{"compound": "breakdown of CH3OH* into CH3* and OH* on an Ru(0001) surface carrying a preadsorbed F layer of 11.8 atoms per nm²", "system": "simulation cell of 1.02 nm² in the surface plane", "method": "rev-vdW-DF2", "r(C···O) of the scissile bond in the transition structure [angstrom]": 2.16, "abs(ν_imag) at the TS, rigid slab [cm⁻¹]": 286, "transition-state net Bader charge of the adsorbate [e]": 0.08, "ΔE_ZPE‡ for the forward reaction [eV]": -0.11}